Simulation summary

* Sr2Zn6Ga3 (P-62m), (10-10) surface, 6.7 Å film: r²SCAN average nearest-neighbor distance 2.690 Å, film thickness (nucleus to nucleus) 5.164 Å, shortest interatomic distance 2.567 Å
* rock salt hafnium nitride (Fm3̄m, cubic): DFT-LDA bulk modulus B0 303 GPa [measured: bulk modulus = 306 GPa (rock salt, from single-crystal elastic constants)]
* VW (Pm-3m), Ti substituting for V, 1 in 16: GGA-PBEsol substitutional energy 0.42 eV
* In₂Al₅As₇ (R3m, rhombohedral): r²SCAN calculated widest DOS gap near the Fermi level EF 1.445 eV, calculated electronic gap between occupied and empty levels 1.445 eV
* ZrCoGe (Pnma), (010) surface, 9.7 Å film: optPBE-vdW DOS within ~0.2 eV of EF 0.869 states/eV per atom
* HfV₂B₆ (P3̄1m, trigonal), point defect C_B, 1 in 18: TM DOS within ~0.4 eV of EF 0.458 states/eV per atom
* Ca₃Zn₂Ge₄ (C2/m, monoclinic): WC DOS within ~0.2 eV of EF 0.207 states/eV per atom
* PdNi₂Si₃ (P4mm, tetragonal): DFT-LDA DOS within ~0.4 eV of EF 0.305 states/eV per atom
* Ge5SiC2 (Pm): HSE calculated band-gap energy 0.00 eV
* Mg2RhAl3 (R-3m), Ir substituting for Rh, 25% Ir: r²SCAN unit-cell edge length a 5.269 Å, cell length c 12.45 Å, average distance from the dopant site to its 6 nearest neighbors 2.578 Å, volume change per atom -0.075 %
* Ca2Pd3AuAs4 (P-4m2), neutral As vacancy (site 3 of 3), 40-atom cell, from the pure elements: HSE (remark: doubtful: it includes the strain energy of another functional's geometry) ΔEf 2.20 eV
* VO₂ (vanadium dioxide) (I4/m, tetragonal), (100)-oriented surface, 5.0 Å film: r²SCAN DOS within ~0.2 eV of EF 0.222 states/eV per atom, spin polarization ratio near the Fermi energy 100 %, largest local magnetic moment (spin contribution) 1.212 μ_B